PbSnS2 [P21/c] (temperature: 600, bands: hse06, carriers: electrons, doping: 19) was studied in strained cells' stresses (r2SCAN+rVV10), where its longitudinal modulus M passed to AMSET equals 63 GPa.